First-principles data

| Crystal | System | Method | Remark | ΔE$_{des}$ of the etch product [eV] |
|---|---|---|---|---|
| CrF3(01-12) at its fivefold site | reaction Cr(acac)* + 2 F* → Cr vacancy + CrF2(acac)(g) at a top Cr atom (originally bonded to 5 F), 1.27 nm² cell | RPBE//r2SCAN+rVV10 | not checked against measurements; includes a rearrangement of the surface | 2.88 |
| SnF$_4$(001) surface | reaction Sn(en)* + 4 F* → Sn vacancy + SnF4(en)(g) (en = ethylenediamine) at a top Sn atom (originally bonded to 6 F), 1.65 nm² surface cell | ωB97M-V//r2SCAN+rVV10 | not checked against measurements | 4.53 |
| fluorinated α-Al2O3(0001), with 15.3 F per nm² | reaction Al(dmae)3* → Al vacancy + Al(dmae)3(g) (dmae = 2-dimethylaminoethoxide) at a top Al atom (originally bonded to 3 O and 3 F), 1.37 nm² cell | rev-vdW-DF2//r2SCAN+rVV10 | not checked against measurements; a state may be metastable; crowded by its periodic images | 2.66 |
| clean CaO(100) | reaction CaCl2(TMEDA)* + 2 H* (on O) → Ca vacancy holding 2 H + CaCl2(TMEDA)(g) (TMEDA = tetramethylethylenediamine) at a top Ca atom (originally bonded to 5 O), 1.37 nm² surface cell | RPBE//r2SCAN+rVV10 | not checked against measurements; a state may be metastable | 1.17 |
| CuCl$_2$(001) surface | reaction Cu(NMe2)* + Cl* → Cu vacancy + CuCl(NMe2)(g) at a top Cu atom (originally bonded to 4 Cl), 1.67 nm² surface cell | r2SCAN+rVV10 | not checked against measurements; a lower magnetic state may exist | 2.74 |
| α-AlF3(11-20) | reaction Al(NMe2)3* → Al vacancy + Al(NMe2)3(g) at a top Al atom (originally bonded to 5 F), 1.39 nm² cell | r2SCAN+rVV10 | not checked against measurements; a state may be metastable | 3.50 |
| Mo(110) + adatom | reaction Mo(CO)2* → Mo(CO)2(g) at the added Mo atom (originally bonded to 4 Mo), 1.75 nm² surface cell | rev-vdW-DF2//r2SCAN+rVV10 | not checked against measurements; a state may be metastable | 7.08 |
| HfF$_4$($\bar{1}$11) surface | reaction Hf(CH3)* + 3 F* → Hf vacancy + HfF3(CH3)(g) at a top Hf atom (originally bonded to 6 F), 1.78 nm² surface cell | r2SCAN+rVV10 | not checked against measurements | 2.81 |
| bare CuO(111) | reaction CuCl2(NH3)* + 2 H* (on O) → Cu vacancy holding 2 H + CuCl2(NH3)(g) at a top Cu atom (originally bonded to 3 O), 1.39 nm² cell | RPBE//r2SCAN+rVV10 | not checked against measurements; a state may be metastable; another spin state is close in energy; its electronic state is in doubt; r2SCAN+rVV10 distorts this crystal's cell | 1.31 |
| fluorinated In$_2$O$_3$(111) surface of the bixbyite phase at a F coverage of 3.4 nm⁻² | reaction In(OiPr)* + 2 F* → In vacancy + InF2(OiPr)(g) at a top In atom (originally bonded to 3 O and 3 F), 1.78 nm² surface cell | r2SCAN+rVV10 | not checked against measurements | 6.98 |
| ZnF$_2$(110) surface | reaction Zn(tfac)* + F* → Zn vacancy + ZnF(tfac)(g) (tfac = trifluoroacetylacetonate) at a top Zn atom (originally bonded to 5 F), 1.65 nm² surface cell | rev-vdW-DF2//r2SCAN+rVV10 | not checked against measurements | 2.99 |
| LaCl$_3$(10$\bar{1}$0) surface | reaction La(NMe2)3* → La vacancy + La(NMe2)3(g) at a top La atom (originally bonded to 8 Cl), 1.96 nm² surface cell | rev-vdW-DF2//r2SCAN+rVV10 | not checked against measurements; a state may be metastable | 3.93 |
| β-ZrF$_4$(100) with one ZrF$_4$ adunit | reaction ZrI2* + 2 F* → ZrF2I2(g) at the added Zr atom (originally bonded to 6 F), 1.54 nm² surface cell | ωB97M-V//r2SCAN+rVV10 | not checked against measurements | 1.94 |
| glassy ZrF$_4$ | reaction ZrI4* → Zr vacancy + ZrI4(g) at a top Zr atom (originally bonded to 6 F), 1.39 nm² surface cell | HSE06-D3(BJ)//r2SCAN+rVV10 | not checked against measurements; one site of one small amorphous model | 1.71 |
| chlorinated monoclinic HfO2(-111), with 9.2 Cl per nm² | reaction Hf(OiPr)4* → Hf vacancy + Hf(OiPr)4(g) at a top Hf atom (originally bonded to 4 O and 3 Cl), 1.31 nm² cell | r2SCAN+rVV10 | not checked against measurements; a state may be metastable; includes the strain of a crowded layer; may include a rearrangement of the surface | 2.32 |
| (010) YF$_3$ with one additional YF$_3$ unit | reaction YCl3* → YCl3(g) at the added Y atom (originally bonded to 6 F), 1.66 nm² surface cell | RPBE//r2SCAN+rVV10 | not checked against measurements; a state may be metastable | 1.01 |